First-principles data

- Na2Li2HfO4(0 0 1) surface (No. 12), d_slab = 18.4 Å: GGA-PBEsol valence band maximum below the vacuum level 4.17 eV
- ScAg3Zn2 (No. 194), tungsten atom occupying a scandium lattice site, substituted fraction x = 1/6: GGA-PBEsol energy of substitution 3.41 eV
- ZrPt7Si2 (No. 139): GGA-PBEsol density of electronic states g(E) within roughly 0.2 eV on either side of the Fermi level 0.220 states/eV per atom, Hill shear modulus 91.92 GPa, Young's modulus (Voigt–Reuss–Hill average) 244.5 GPa, elastic tensor component C11 343.1 GPa, elastic tensor component C12 215.0 GPa, elastic tensor component C13 166.2 GPa
- ordered Mg0.25Zn0.75S0.5Te0.5 (No. 8): GGA-PBEsol unit-cell edge length a 7.054 angstrom, lattice parameter b 4.077 angstrom, unit cell dimension c 13.82 angstrom, crystallographic density Dx 4.579 g/cm³, avg. NN distance rNN 2.444 angstrom, mean Mg–neighbor distance (4 nearest neighbors) 2.701 angstrom
- Ta4MoC4 (No. 87): HSE06 (remark: doubtful: it includes the strain energy of another functional's geometry) formation energy per atom -0.69 eV atom⁻¹
- CuO (P42/mmc): HSE06 (remark: doubtful: a missing or small moment may come from starting with too little spin, or none) density of electronic states g(E) within roughly 0.4 eV on either side of the Fermi level 0.386 states/eV per atom
- CaPd4Ge2 (P42/mnm), Li substituting for Pd, 1 in 16: r²SCAN unit-cell edge length a 7.901 angstrom, unit cell dimension c 3.853 angstrom, ⟨d⟩ from the doped site to its 9 NNs 2.712 angstrom, change in cell volume per atom -0.014 %
- Cd3Hg2Te5 (Cm), As substituting for Te (next to 4 Cd), 1 in 15: GGA-PBEsol energy of substitution 1.25 eV